MoPt2-type Pt2W
functional: DFT (r2SCAN)
K0: 316 GPa

6H-AlCaSi in P63/mmc, #194
functional: DFT (PBEsol)
K0: 60 GPa

trigonal Sn3Zn2CuMg3 in P3m1, #156
functional: DFT (r2SCAN)
K0: 62 GPa

Er4CuS3 in Pm-3m
functional: DFT (r2SCAN)
K0: 94 GPa